Within PBEsol ΔSCF on r2SCAN geometries, Sn on Ga's site next to a vacancy of Ga in InGaZnO4 in P2/m (Ga and Zn ordered in rows, charge -2, atom: Zn with 5 O at 1.97 to 2.08 Å, 3.1 Å from the defect) (remark: such values missed their lab check, which had only other elements) is found to have a Zn 2p BE shift vs. pristine crystal of -1.01 eV.